DFT results

With DFT (PBEsol), we obtain for Zr2Ni3Sn2 [R3m, rhombohedral] (remark: without LO-TO splitting) a top zone-centre optical mode of 213 cm^-1.

Calculations on the (110) surface of MgZnS2 [I-42d] (7.8 Å film) with r²SCAN+D4 yield a surface energy γ of 0.70 J m-2.

Calculations on BaMo2F8 [Immm, orthorhombic] with BEEF-vdW (remark: not the ground state; doubtful) yield an effective mass of electrons of 0.85 m_0.

With r2SCAN meta-GGA, we obtain for TiAu2Zn2 [Cmcm, orthorhombic] a formation energy from the elements of -0.30 eV per atom.

With HSE06 hybrid DFT, we obtain for a (001) slab of rubidium pentafluoroantimonate (Rb2SbF5) [Cmcm, orthorhombic] (16.9 Å thick film) an E_vac − E_CBM of 1.15 eV.

With SevenNet-0+D3(BJ) (machine-learned potential), we obtain for an As dopant on a Ge site (6-fold site) in titanite-type CaGe2O5 [C2/c, monoclinic] (on 1 of 8 sublattice sites) a ΔE_sub of 2.25 eV.

With DFT (PBEsol), we obtain for Cd substituting for Mn in Ca2MnSbO6 [P21/m] (1 in 4) (remark: not the ground state) a total magnetic moment per cell of 11 μ_B and a maximum local spin moment of 3.218 μ_B.

Calculations on a (010) slab of Sc6Te3SeS2 [C2/m, monoclinic] (17.4 Å thick film) with HSE06 hybrid DFT (remark: doubtful: it includes the strain energy of another functional's geometry) yield a surface energy γ of 1.01 J m-2.

Calculations on a Zn dopant on a Pd site in Sc4PdNi2Cu [R-3m, rhombohedral] (on 1 of 4 sublattice sites) with r²SCAN+SOC (remark: doubtful: it includes the strain energy of another functional's geometry) yield a ΔE_sub of 1.07 eV.

With HSE06 hybrid DFT, we obtain for Cd substituting for Zn (site 2 of 3) in BaZn5 [Cmcm] (1 in 20) (remark: doubtful: it includes the strain energy of another functional's geometry) a ΔE_sub of 0.15 eV.

Calculations on an Al dopant on a Sn site in Pd9NiSn2 [P4/mmm, tetragonal] (on 1 of 4 sublattice sites) with HSE06 hybrid DFT (remark: doubtful: it includes the strain energy of another functional's geometry) yield a ΔE_sub of -2.16 eV.

With r²SCAN+rVV10, we obtain for a (010) slab of InGa2P2Sb [Imm2, orthorhombic] (4.1 Å thick film) an E_vac − E_CBM of 3.68 eV.

With PET-MAD-S 1.6 (machine-learned potential), we obtain for SrRhBi [P21/m, monoclinic] a formation energy from the elements of -0.58 eV per atom.

Calculations on HfZr2Ti3Sn3 [Amm2, orthorhombic] with WC yield a N(E) within ~0.4 eV of EF of 0.780 states/eV per atom.

Calculations on a neutral vacant Cs site in Cs2SnHgBr6 [R-3, rhombohedral] (relative to the pure elements, supercell of 30 atoms) with WC (remark: doubtful: it includes the strain energy of another functional's geometry) yield a ΔEf of 4.43 eV.

With HSEsol, we obtain for a (010) slab of SrCF [C2/m, monoclinic] (10.2 Å thick film) a computed band gap of 4.54 eV.

With rev-vdW-DF2, we obtain for LaYCu4Si4 [Cmmm, orthorhombic] (remark: doubtful: it includes the strain energy of another functional's geometry) a formation energy from the elements of -0.59 eV per atom.

Calculations on a (100) slab of Y2Co2Zn [Immm, orthorhombic] (6.1 Å thick film) with r2SCAN meta-GGA yield an average nearest-neighbor distance ⟨dNN⟩ of 2.489 Å, a film thickness (nucleus to nucleus) of 4.210 Å and a minimum interatomic distance of 2.137 Å.

Calculations on a neutral Cr vacancy in Ca3CrN3 [Cmcm] (28-atom cell, from the pure elements) with r2SCAN meta-GGA yield a ΔEf of 4.31 eV.

Calculations on a (100) slab of UAsS [P4/nmm, tetragonal] (5.7 Å thick film) with r2SCAN meta-GGA (remark: doubtful: it includes the strain energy of another functional's geometry) yield a surface energy γ of 1.08 J m-2.

Calculations on CdSn5Te5S [Cm] with BEEF-vdW (remark: doubtful: the gap is so narrow that the bands may be inverted) yield an effective mass of electrons of 0.25 m_0.

Calculations on CsRbNa2Zn2S4 [C2, monoclinic] with r2SCAN meta-GGA yield a hole effective mass (harmonic mean over directions) of 0.909 m_0 and a formation energy referenced to the C2/c phases of CsNaZnS2 and RbNaZnS2 of 2.834 meV/atom.

With SevenNet-l3i5 (machine-learned potential), we obtain for AgSnGe2Te4 [P2/m, monoclinic] an average volume per atom of 28.0 Å3/atom.

Calculations on UCuAs2 [P4/nmm, tetragonal] with DFT (PBEsol) yield a formation energy from the elements of -0.44 eV per atom.

With r2SCAN meta-GGA, we obtain for Se substituting for Al in AlSb [F-43m] (1 in 27) a length of lattice vector a of 6.192 Å, a mean distance between the dopant and its 4 nearest neighbours of 2.852 Å and a volume change per atom of 0.666 %.

With SG4, we obtain for Ba2Y2TeSe3H2 [Fmmm, orthorhombic] an effective mass of electrons of 0.36 m_0.

Calculations on a two-dimensional (2D) nanosheet of Hf2S3Se [Pm, monoclinic] (2L) with r²SCAN+rVV10 yield a hole effective mass (harmonic mean over directions) of 0.245 m_0.

Calculations on a S dopant on an O site (site 1 of 3) in Sr2Zr3O8 [C2/m, monoclinic] (on 1 of 16 sublattice sites) with HSE06 hybrid DFT yield a length of lattice vector a of 11.76 Å, a unit-cell parameter b of 6.621 Å, a c of 5.560 Å, a mean distance between the dopant and its 3 nearest neighbours of 2.628 Å and a volume change per atom of 3.159 %.

Calculations on a neutral Ga-on-Ca antisite in Ca2Ni2GaC [Immm] (24-atom cell) with r²SCAN+rVV10 yield a N(E) within ~0.4 eV of EF of 0.395 states/eV per atom.

Calculations on Rb2Cu2Mn2TeS3 [C2, monoclinic] with r2SCAN meta-GGA (remark: not the ground state; doubtful) yield an effective mass of electrons of 1.25 m_0.

With HSE06 hybrid DFT, we obtain for a (101) slab of BaNiAuP [P4/nmm, tetragonal] (11.0 Å thick film) a computed band gap of 0.00 eV.

With DFT (PBEsol), we obtain for Cs2PtF4Cl2 [I4/mmm] an effective mass of electrons of 0.93 m_0.